Simulation summary

r2SCAN run on RuAl5 (I4/mcm), on the lattice of CoAl5 finished: room-temperature resistivity = 36.9 micro-ohm cm
HSE06 run on GaAlNP (P3m1) finished: volume per atom = 15.2 Å³ per atom